Computed values

PBEsol run on WVC2 in Pmm2, Cr-for-vanadium substitution (Cr_V), 25% Cr doping (remark: doubtful) finished: electronic DOS in a window of about ±0.4 eV centered on the Fermi energy = 0.521 states/eV per atom
r²SCAN run on NbMoC2 in P-3m1, Ta-for-Nb substitution (Ta_Nb), 11.1% Ta doping finished: electronic DOS in a window of about ±0.4 eV centered on the Fermi energy = 0.585 states/eV per atom
PBEsol run on Nb2WVO8 in Cmm2 (remark: not the ground state) finished: electronic DOS in a window of about ±0.4 eV centered on the Fermi energy = 0.385 states/eV per atom, spin polarization around the Fermi energy = 12.19 %, maximum local spin moment = 1.220 Bohr magnetons
PBEsol run on IrPt3 in Pm-3m finished: electronic DOS in a window of about ±0.4 eV centered on the Fermi energy = 1.488 states/eV per atom
r²SCAN run on PdPtGe in P1, Bi-for-Ge substitution (Bi_Ge) (site 1 of 3), site fraction 1/9 finished: electronic DOS in a window of about ±0.4 eV centered on the Fermi energy = 0.207 states/eV per atom
LDA run on CdZnPF in P-6m2, Ge-for-P substitution (Ge_P), site fraction 1/8 finished: electronic DOS in a window of about ±0.4 eV centered on the Fermi energy = 0.136 states/eV per atom
PBEsol run on ordered Al0.5In0.5 in P4/mmm finished: electronic DOS in a window of about ±0.4 eV centered on the Fermi energy = 0.429 states/eV per atom
AM05 run on ordered Sr0.5Ca0.5AlO3 in P4/mmm (remark: doubtful) finished: electronic DOS in a window of about ±0.4 eV centered on the Fermi energy = 0.600 states/eV per atom
GFN1-xTB (tight binding) run on rock-salt SiC in Fm-3m, B substituting for C, 1 in 27 finished: electronic DOS in a window of about ±0.4 eV centered on the Fermi energy = 0.094 states/eV per atom
revPBE run on titanium aluminum carbide 312 in P63/mmc, Mo-for-Ti substitution (Mo_Ti) (3-fold site), 16.7% Mo doping (remark: doubtful: the average over energy may be far from the value at the Fermi level itself, and can even change the other way) finished: electronic DOS in a window of about ±0.4 eV centered on the Fermi energy = 0.329 states/eV per atom
PW91 run on GaVC2 in P3m1 finished: electronic DOS in a window of about ±0.4 eV centered on the Fermi energy = 0.368 states/eV per atom
PBE run on Cu3Au-type ScPt3 (remark: doubtful) finished: electronic DOS in a window of about ±0.4 eV centered on the Fermi energy = 0.630 states/eV per atom
LAK run on delta-AuSn in P63/mmc, Bi-for-Sn substitution (Bi_Sn), site fraction 1/16 (remark: doubtful) finished: electronic DOS in a window of about ±0.4 eV centered on the Fermi energy = 0.308 states/eV per atom
r²SCAN run on Ti in Fm-3m, neutral Ti vacancy, 27-atom cell finished: electronic DOS in a window of about ±0.4 eV centered on the Fermi energy = 1.496 states/eV per atom
revTPSS run on MoSi4C5 in P3m1 finished: electronic DOS in a window of about ±0.4 eV centered on the Fermi energy = 0.233 states/eV per atom
r²SCAN run on PtNiCuAl3 in R3m, Pb-for-Pt substitution (Pb_Pt), 25% Pb doping finished: electronic DOS in a window of about ±0.4 eV centered on the Fermi energy = 0.451 states/eV per atom